Task: estimate the rev-vdW-DF2 result for TiMoSe4 [P-6m2].
Answer: density 6.012 g/cm³, mean distance to the nearest neighbour 2.553 Å, lattice constant a 3.383 Å, lattice constant c 12.81 Å and mean distance from the Ti site to its 6 nearest neighbours 2.551 Å

Q: What does DFT (PBE) give for MnFePt₆ [P4/mmm, No. 123]?
A: The density is 17.68 g/cm³, the mean distance to the nearest neighbour is 2.758 Å, the lattice constant a is 3.917 Å, the lattice constant c is 7.842 Å and the mean distance from the Pt site to its 12 nearest neighbours is 2.771 Å.

Task: estimate the DFT (PBE) result for WMoN2 [P-3m1] (remark: doubtful: the cells may differ in a second way, such as a distortion that only some of them made, so their differences needn't come from the stated change).
Answer: density 12.61 g/cm³ and mean distance to the nearest neighbour 2.184 Å

Q: What does DFT (PBEsol) give for cubic Laves phase ThMg₂?
A: The density is 6.155 g/cm³, the mean distance to the nearest neighbour is 3.163 Å, the lattice constant a is 8.461 Å and the mean distance from the Mg site to its 6 nearest neighbours is 2.991 Å.
In experiments on it, a = 8.57 Å (C15 Cu2Mg type, high-temperature phase).

Task: estimate the DFT (r2SCAN) result for In₄P₂AsSb [P-4m2, No. 115].
Answer: density 5.206 g/cm³ and mean distance to the nearest neighbour 2.621 Å

Task: estimate the DFT (PBE) result for CoPtGeSi [Pm, No. 6].
Answer: density 10.26 g/cm³, mean distance to the nearest neighbour 2.384 Å, lattice constant a 5.367 Å, lattice constant b 3.528 Å, lattice constant c 6.062 Å and β of the conventional cell 90.63 °

Q: What does DFT (PBE) give for zinc silicon nitride (ZnSiN₂) [P3m1, No. 156]?
A: The density is 4.681 g/cm³, the mean distance to the nearest neighbour is 1.792 Å, the lattice constant a is 3.073 Å, the lattice constant c is 5.271 Å and the shortest distance from Zn to another atom is 1.958 Å.

Task: estimate the DFT (PBE) result for CsCl-type TiCo.
Answer: density 6.671 g/cm³, mean distance to the nearest neighbour 2.585 Å, lattice constant a 2.985 Å and mean distance from the Co site to its 8 nearest neighbours 2.585 Å
Experimentally, TiCo (Pm-3m) has a = 2.994 Å (cubic).

Task: estimate the DFT (PBE) result for Rb2O [R-3m].
Answer: density 2.992 g/cm³, mean distance to the nearest neighbour 2.793 Å, lattice constant a 4.281 Å, lattice constant c 19.62 Å and mean distance from the Rb site to its 3 nearest neighbours 2.793 Å
In experiments on Rb2O (cubic, Fm-3m), the density is 4 g/cm³ (298 K).

Q: What does DFT (PBE) give for HfNb₂C₂Si [P3m1, No. 156]?
A: The density is 8.387 g/cm³, the mean distance to the nearest neighbour is 2.301 Å, the lattice constant a is 3.238 Å, the lattice constant c is 9.080 Å and the mean distance from the Nb site to its first shell of neighbours is 2.244 Å.

Task: estimate the DFT (PBE) result for MgF2 [Imma] (started as C2/m).
Answer: density 1.839 g/cm³, mean distance to the nearest neighbour 1.928 Å, lattice constant a 3.915 Å, lattice constant b 6.395 Å, lattice constant c 8.989 Å and shortest distance from Mg to another atom 1.886 Å
When MgF2 (tetragonal, P42/mnm) is measured, the density is 3.177 g/cm³ (single crystal, 298 K).

Task: estimate the DFT (PBE) result for PbSrGe2O6 [P4/mmm].
Answer: density 7.647 g/cm³, mean distance to the nearest neighbour 2.092 Å, lattice constant a 3.875 Å, lattice constant c 7.751 Å and mean distance from the Pb site to its 12 nearest neighbours 2.762 Å